Fe2O3 (diiron trioxide), (100)-oriented film, approx. thickness 10 Å, V instead of the outermost Fe by DFT-PBEsol => density of electronic states g(E) within roughly 0.2 eV on either side of the Fermi level 0.597 states/eV per atom, spin polarization near the Fermi level -85.28 %, largest on-site spin moment 3.389 μB
RuFe2Al3(110) surface (space group P4/mmm), film thickness 8.2 Å by DFT (r2SCAN) => density of electronic states g(E) within roughly 0.2 eV on either side of the Fermi level 0.659 states/eV per atom, spin polarization near the Fermi level -36.26 %, largest on-site spin moment 2.539 μB
SrPtGe(001) surface (space group P213), film thickness 9.9 Å by r2SCAN+D3(BJ)+SOC => density of electronic states g(E) within roughly 0.2 eV on either side of the Fermi level 0.472 states/eV per atom
Mg2Pd3Zn4(001) surface (space group C2/m), film thickness 15.0 Å by DFT (r2SCAN) => density of electronic states g(E) within roughly 0.2 eV on either side of the Fermi level 0.310 states/eV per atom
Ta5Ru6Pt(001) surface (space group Immm), film thickness 12.7 Å by DFT (r2SCAN) => density of electronic states g(E) within roughly 0.2 eV on either side of the Fermi level 0.618 states/eV per atom
CoGa2(001) surface (space group Cmcm), film thickness 6.9 Å by HISS => density of electronic states g(E) within roughly 0.2 eV on either side of the Fermi level 0.453 states/eV per atom
Nb2VC2, (001)-oriented film, about 11 Å thick, orientation given in the ordered crystal's axes, with tungsten in place of the outermost vanadium by MS-B86bl => density of electronic states g(E) within roughly 0.2 eV on either side of the Fermi level 0.611 states/eV per atom
RuCo4Al5, (101)-oriented film, thickness ≈ 11 Å, indexed as {510} in the underlying cubic cell, Ge substituted for the outermost Al by DFT-PBEsol => density of electronic states g(E) within roughly 0.2 eV on either side of the Fermi level 0.655 states/eV per atom, spin polarization near the Fermi level -22.31 %, largest on-site spin moment 1.419 μB
TbScGe (space group I4/mmm) by hybrid DFT (HSE06) => density of electronic states g(E) within roughly 0.2 eV on either side of the Fermi level 0.322 states/eV per atom, spin polarization near the Fermi level 56.47 %, largest on-site spin moment 6.281 μB
Ta2W3Mo2, (10-11)-oriented film, about 11 Å thick, orientation given in the ordered crystal's axes, with titanium in place of the outermost tantalum by DFT-PBEsol => density of electronic states g(E) within roughly 0.2 eV on either side of the Fermi level 0.781 states/eV per atom
MnIrCoAl (space group F-43m), (110) surface, 10.3 Å film by DFT (LDA) => density of electronic states g(E) within roughly 0.2 eV on either side of the Fermi level 0.974 states/eV per atom, spin polarization near the Fermi level 34.91 %, largest on-site spin moment 3.058 μB
LaBi3, (100)-oriented film, t_film ≈ 9 Å, surface ∥ parent {110}_tet, Sb replacing the outermost Bi by DFT (r2SCAN) => density of electronic states g(E) within roughly 0.2 eV on either side of the Fermi level 0.511 states/eV per atom
CoNiGe2(010) surface (space group Pmn21), film thickness 5.3 Å by DFT (r2SCAN) => density of electronic states g(E) within roughly 0.2 eV on either side of the Fermi level 0.947 states/eV per atom
Y3Rh2PdIn3(10-10) surface (space group P-62m), film thickness 6.5 Å by DFT-PBEsol => density of electronic states g(E) within roughly 0.2 eV on either side of the Fermi level 0.687 states/eV per atom
NiSi, (001) film, about 11 Å thick, with Pt for the outermost Ni by optB88-vdW => density of electronic states g(E) within roughly 0.2 eV on either side of the Fermi level 0.352 states/eV per atom
Ti3Ge(010) surface (space group Cmcm), film thickness 9.1 Å by hybrid DFT (HSE06) => density of electronic states g(E) within roughly 0.2 eV on either side of the Fermi level 0.612 states/eV per atom